DFT results

We ran MACE-MPA-0 (machine-learned potential) on a (010)-oriented CoNi3Al3 surface in Imm2, no. 44 (film thickness 8.8 Å) and found that its surface energy γ is 1.97 J/m^2.
We ran r²SCAN on a (11-20)-oriented Hf3VAl2C2 surface in P3m1, no. 156 (film thickness 4.7 Å) and found that its surface energy γ is 2.37 J/m^2.
We ran HSE on a (11-20)-oriented ScZn2 surface in P6/mmm, no. 191 (film thickness 6.4 Å) (remark: doubtful: it includes the strain energy of another functional's geometry) and found that its surface energy γ is 1.55 J/m^2.
We ran mBEEF on a (010)-oriented BaScAuTe3 surface in P2_1/m, no. 11 (film thickness 13.0 Å) (remark: doubtful: it includes the strain energy of another functional's geometry) and found that its surface energy γ is 0.38 J/m^2.
We ran BLYP on a (001)-oriented CuTeSe surface in P2_13, no. 198 (film thickness 6.3 Å) (remark: doubtful: it includes the strain energy of another functional's geometry) and found that its surface energy γ is -0.11 J/m^2.
We ran WC on a (100)-oriented Na2CrO4 surface in I-42m, no. 121 (film thickness 5.5 Å) (remark: doubtful: it includes the strain energy of another functional's geometry) and found that its surface energy γ is 0.27 J/m^2.
We ran HSE on a (10-10)-oriented Y3Pt2AuZn3 surface in P-62m, no. 189 (film thickness 6.3 Å) (remark: doubtful: it includes the strain energy of another functional's geometry) and found that its surface energy γ is 1.47 J/m^2.
We ran HSE on the (11-20) surface of LaNiGe in P63/mmc (6.2 Å film) (remark: doubtful: it includes the strain energy of another functional's geometry) and found that its surface energy γ is 1.34 J/m^2.
We ran HSE on a (010)-oriented W7Ag surface in Cmmm, no. 65 (film thickness 8.9 Å) (remark: doubtful: it includes the strain energy of another functional's geometry) and found that its surface energy γ is 3.20 J/m^2.
We ran r²SCAN on a (010)-oriented beta-AgGaO2 surface (film thickness 3.5 Å) and found that its surface energy γ is 1.09 J/m^2.
When the (110) surface of TaRh4Al5 in P4/mmm (6.2 Å film) is calculated with r²SCAN, the surface energy γ is 2.14 J/m^2.
We ran PET-OMat-S (machine-learned potential) on a (010)-oriented wurtzite-derived CdGeN2 surface (film thickness 13.7 Å) and found that its surface energy γ is 1.32 J/m^2.
We ran PET-OMat-S (machine-learned potential) on the (001) surface of Co2SnGe in P21/c (8.1 Å film) and found that its surface energy γ is 1.48 J/m^2.
We ran MACE-MPA-0 (machine-learned potential) on a (100)-oriented ZrTiCu surface in P4/nmm, no. 129 (film thickness 4.6 Å) and found that its surface energy γ is 1.73 J/m^2.
We ran PET-OMAD-S (machine-learned potential) on a (100)-oriented TiPt8 surface in I4/mmm, no. 139 (film thickness 16.6 Å) and found that its surface energy γ is 2.35 J/m^2.
We ran r2SCAN+SOC on a (10-10)-oriented BaPdAg2In4 surface in R-3m, no. 166 (film thickness 6.7 Å) (remark: doubtful: it includes the strain energy of another functional's geometry) and found that its surface energy γ is 0.76 J/m^2.